amorphous InGaZnO4 of low density (5.24 g/cm³), O atom (neighbours In at 2.10 Å (which has 4 O), In at 2.11 Å (6 O), In at 2.15 Å (5 O); 3.28 Å from the defect) at an O vacancy (charge +1; the missing O was bonded to 1 In and 2 Zn; nearest metals Zn at 1.7 Å, In at 2.2 Å, Zn at 2.3 Å, Zn at 3.7 Å and In at 4.0 Å) / r²SCAN (remark: a learned potential made the glass; this form is never the stable one in HSE06) / s-channel spin population in the atom's projector augmented-wave sphere: 0.008 electrons / on-site p spin magnetisation within the PAW radius: 0.087 electrons